First-principles data

CsRb3Cd2Sn2 in Pm, neutral Cs-on-Rb antisite (Cs_Rb) (site 1 of 3), simulation box of 32 atoms by r²SCAN -> mean outward NN displacement Δr around the defect 0.020 Å, maximum atomic displacement in the host lattice 0.131 Å
Hf3P in Cmcm, neutral P vacancy, 24-atom cell by r²SCAN -> mean outward NN displacement Δr around the defect -0.036 Å, maximum atomic displacement in the host lattice 0.194 Å
WFe4Zn in F-43m, neutral Zn vacancy defect (Vac_Zn), simulation box of 24 atoms by r²SCAN -> mean outward NN displacement Δr around the defect -0.019 Å, maximum atomic displacement in the host lattice 0.034 Å
CrMn5Fe2 in I4/mmm, neutral Fe-on-Mn antisite (Fe_Mn) (next to 4 Fe and 8 Mn), simulation box of 32 atoms by r²SCAN (remark: doubtful: the cell may not be fully relaxed) -> mean outward NN displacement Δr around the defect -0.019 Å, maximum atomic displacement in the host lattice 0.047 Å
Mg4LaCu in P-62m, neutral La vacancy defect (Vac_La), simulation box of 54 atoms by r²SCAN -> mean outward NN displacement Δr around the defect -0.034 Å, maximum atomic displacement in the host lattice 0.204 Å
CoNi2Al3 in P4/mmm, neutral Co-on-Al antisite (Co_Al) (site 2 of 3), simulation box of 48 atoms by GGA-PBEsol -> mean outward NN displacement Δr around the defect -0.018 Å, maximum atomic displacement in the host lattice 0.064 Å
MgCdZnO3 in P-4m2, neutral Zn-on-Mg antisite, 48-atom cell by r²SCAN -> mean outward NN displacement Δr around the defect 0.009 Å, maximum atomic displacement in the host lattice 0.015 Å
MoPt2 in Cmcm, neutral Mo vacancy defect (Vac_Mo), simulation box of 36 atoms by r²SCAN -> mean outward NN displacement Δr around the defect -0.015 Å, maximum atomic displacement in the host lattice 0.058 Å
Sr2Pt4GaAl3 in P-4m2, neutral Pt-on-Al antisite (Pt_Al) (4-fold site), simulation box of 30 atoms by r²SCAN -> mean outward NN displacement Δr around the defect 0.127 Å, maximum atomic displacement in the host lattice 0.132 Å
Pb4S2SeTe in C2, neutral Te-on-Pb antisite (Te_Pb) (next to 3 S, 1 Se and 2 Te), simulation box of 32 atoms by HSE -> mean outward NN displacement Δr around the defect 0.084 Å, maximum atomic displacement in the host lattice 0.642 Å
Ba2SrPd4Sn3 in P-4m2, neutral Pd-on-Sn antisite (4-fold site), 30-atom cell by GGA-PBEsol -> mean outward NN displacement Δr around the defect 0.273 Å, maximum atomic displacement in the host lattice 0.281 Å
Pb6Sn2Se7Te in Pm, neutral Se vacancy (site 1 of 7), 32-atom cell by r²SCAN -> mean outward NN displacement Δr around the defect -0.117 Å, maximum atomic displacement in the host lattice 0.384 Å